{"formula": "α-cristobalite SiO2(101) slab carrying 4.9 NH2 per nm² of surface", "case": "Si atom (in C3H9Si; bonded to 3 C, and to N of the surface) of the adsorbed product of the step N-H* + SiMe3(NMe2) → N-SiMe3* + HNMe2, adsorbed at an areal density of 0.61/nm²", "xc": "r2SCAN on r2SCAN+rVV10 geometries", "remark": "one of several forms of this termination; the surface is metastable, as it has a lower form; the product may have lower forms", "ground-state partial charge on Si from Bader analysis [e]": 2.88, "Bader charge of Si with the core hole (hole charge included) [e]": 2.17, "Bader electrons gained by the adsorbate upon core-hole creation (overestimates the charge transfer)": 0.28}
{"formula": "amorphous HfO2 with 6.7 OH/nm²", "case": "reaction [C4H9S]* + HfCl4 → Cl* + [C4H9S]HfCl3 at a full inhibitor layer of butanethiol (bound by BuSH + OH* → C4H9S* + H2O; 3.3 per nm²), less one molecule per cell,, lateral cell area 1.19 nm², under 10 Pa of gas", "xc": "transition-state theory on rev-vdW-DF2//r2SCAN+rVV10", "remark": "not checked against measurements; from a constrained structure, not a true saddle; one patch of a glass that a learned potential made; the constraint may raise the top; with estimated vibrations", "log10(k/s⁻¹) from the adsorbed state at 250 °C": 5.4}
{"formula": "cubic tantalum", "sg": "Im-3m", "case": "interstitial Mn (Mn_i) diffusion", "xc": "r2SCAN meta-GGA", "remark": "not checked against measurements; a lower path may be missing; activation energies built on it missed their lab check", "activation energy for migration in three dimensions [eV]": 0.28}
{"formula": "clean Ru(0001) surface", "case": "reaction C5H9O2* → C5H9O* + O* at a full inhibitor layer of pivalic acid (bound by tBuCOOH → C5H9O2* + ½ H2; 3.8 per nm²), 1.57 nm² supercell", "xc": "r2SCAN+rVV10", "remark": "this method missed its lab check on layers' densities and losses", "activation barrier [eV]": 0.92}
{"formula": "breaking of the Si-O bond in a cluster model of SiO2, Si(OSiH3)F2-OSiH3, on reaction with HF in the aqueous phase", "case": "2 extra explicit H2O, [etchant] = 1 M, associative pathway", "xc": "LC-ωPBE-D3(BJ)/SMD//B3LYP-D4", "remark": "this method missed its lab check", "complexation free energy at 25 °C (reactant complex minus separated reactants) [kJ/mol]": 30.7, "G(TS1) − G(separated reactants) for Si–F bond formation with H transfer at 25 °C [kJ/mol]": 46.5, "relative Gibbs energy of intermediate 1 (adduct, 25 °C, separated reactants = 0) [kJ/mol]": 40.4, "ΔG of the second intermediate vs. separated reactants (adduct, 25 °C) [kJ/mol]": 38.1, "relative Gibbs energy of the post-reaction complex (25 °C, separated reactants as zero) [kJ/mol]": 47.3}
{"formula": "nitrogen interstitial at the coincident-site interface joining NiAl(110) to the Ta-terminated WC-type TaN(0001) face", "case": "one solute per 1.51 nm² of interface, lattice-matched at 13:20 surface cells with a 16.1° twist, mismatch strain of 1.5% and -0.6% taken up by TaN", "xc": "r2SCAN meta-GGA", "remark": "not checked against measurements; an idealized interface, with no sites tried inside the TaN; the host has moments that may be an artifact; the conductor would break within itself first", "surface segregation energy of an interstitial solute from bulk NiAl onto the TaN fracture surface (< 0 when bound) [eV]": -4.35}
{"formula": "hydrogenated a-SiC containing 42 atom % H (Si40C44H60 supercell)", "case": "reaction Si-C + NH3 → Si-NH2 + H-C of one molecule with one Si-C bond, for cleavage of one typical Si–C bond of length 1.91 Å, Si center bound to 4 C, departing C bound to 1 H and 3 Si, angles at C of 107°, 111° and 115° to the bond", "xc": "PBE0-D3(BJ) on r2SCAN+rVV10 geometries", "remark": "the glass is a bond-switching model", "calculated Γ-point band gap of the cell before the molecule is introduced [eV]": 4.47, "calculated cell bandgap at the Γ point with the molecule adjacent, prior to reaction [eV]": 4.34, "calculated zone-center band gap of the transition-state supercell [eV]": 4.41, "calculated HOMO–LUMO gap of the product cell at Γ [eV]": 4.49}
{"formula": "gaseous ReO2(OH)", "case": "name: hydroxodioxorhenium", "xc": "ωB97M-V//ωB97X-D3(BJ)", "weight of Re-centered 5d orbitals in the relaxed anion's excess-electron orbital [%]": 71, "weight of O-centered 2p orbitals in the relaxed anion's excess-electron orbital [%]": 20, "r_rms (added-electron orbital, anion at its optimized geometry) [Å]": 1.4}
{"formula": "bare α-Al2O3(0001)", "case": "recoil ejection of Al from the surface, kick 25° from the outward normal at a random open azimuth to the Al atom, which has 3 Al-O bonds to the surface and is outermost, 1.37 nm² cell at 0 K, one trajectory after a recoil of 18.42 eV", "xc": "r2SCAN molecular dynamics", "surface-normal KE of Al (t = 5.58 fs) [eV]": 14.01, "surface-normal KE of Al (t = 10.81 fs) [eV]": 11.11, "surface-normal KE of Al (t = 16.75 fs) [eV]": 8.08, "surface-normal KE of Al (t = 23.59 fs) [eV]": 5.98, "surface-normal KE of Al (t = 31.2 fs) [eV]": 4.59, "surface-normal KE of Al (t = 41.18 fs) [eV]": 3.27}
{"formula": "gaseous Ta(NtBu)H3⁻", "case": "doublet, anion of: (tert-butylimido)trihydridotantalum", "xc": "ωB97X-D3(BJ)", "Ta-N internuclear distance [Å]": 1.795, "shortest centre–ligand Ta–H bond distance [Å]": 1.839, "maximum centre-to-ligand Ta–H distance [Å]": 1.891, "min ∠H-Ta-H [deg]": 90, "widest angle at tantalum between two Ta–H bonds [deg]": 118, "minimum H-Ta-N angle [deg]": 107}
{"formula": "Mn adatom on freestanding h-BN monolayer with a one-ring, six-atom pore, 6 rim atoms each bonded to one H", "xc": "HSE06+rVV10 on r2SCAN+rVV10 geometries", "remark": "not checked against measurements", "activation energy for penetration of the sheet from the site where it lands [eV]": 1.87}
{"formula": "clean Mo(110) surface", "case": "tetrakis(dimethylamido)hafnium adsorbed on a full inhibitor layer of ethanol (bound by EtOH → C2H5O* + ½ H2; 5.9 per nm²), less one molecule per cell,, lateral cell area 1.54 nm², under 10 Pa of gas", "xc": "transition-state theory on rev-vdW-DF2//r2SCAN+rVV10", "remark": "not checked against measurements; the reference layer relaxed to a lower form; with estimated vibrations", "common logarithm of the fraction of sites occupied by the intact molecule at equilibrium at 250 °C, disregarding reactions": -10.8}